Calculated properties

PBEsol on HSE06 geometries run on 4H-SiC (P63mc), Be on Si's site next to Ga on Si's site, 4H polytype, charge 0, spin 1/2, on the hexagonal site of Si and the hexagonal site of Si, about C1 symmetry, nucleus: C with 3 Si at 1.85 to 1.87 Å and 1 Be at 1.89 Å, with the most spin (remark: not fully relaxed; probably depends on the cell's size) finished: A_iso(¹³C) = 8.23 MHz, dipolar part of the ¹³C hyperfine interaction, (A∥ − A_iso)/2 = 9.81 MHz, Voronoi spin population of the atom = 0.098 electrons
PBEsol on HSE06 geometries run on C (Fd-3m), Au on C's site, charge -2, spin 1/2, about Cs symmetry, nucleus: C with 3 C at 1.47 to 1.50 Å and 1 Au at 1.91 Å, 3.07 Å from the atom with the most spin, mean of 2 alike finished: A_iso(¹³C) = 2.40 MHz, dipolar part of the ¹³C hyperfine interaction, (A∥ − A_iso)/2 = 7.42 MHz, Voronoi spin population of the atom = 0.059 electrons
PBEsol on HSE06 geometries run on sinoite (disilicon dinitride oxide), pair made of carbon at the nitrogen position and carbon at the nitrogen position (C_N–C_N), charge -1, spin 1/2, about C1 symmetry, nucleus: C with 3 Si at 1.78 to 1.80 Å, part of the defect and with the most spin finished: A_iso(¹³C) = 28.3 MHz, dipolar part of the ¹³C hyperfine interaction, (A∥ − A_iso)/2 = 45.8 MHz, Voronoi spin population of the atom = 0.533 electrons
PBEsol on HSE06 geometries run on α-aluminum(III) oxide (R-3c, No. 167), pair made of carbon at the oxygen position and germanium at the aluminum position (C_O–Ge_Al), charge +1, spin 1, about C1 symmetry, nucleus: C with 1 Ge at 1.86 Å and 3 Al at 1.98 to 2.19 Å, part of the defect and with the most spin finished: A_iso(¹³C) = 34.4 MHz, dipolar part of the ¹³C hyperfine interaction, (A∥ − A_iso)/2 = -32.4 MHz, Voronoi spin population of the atom = 1.345 electrons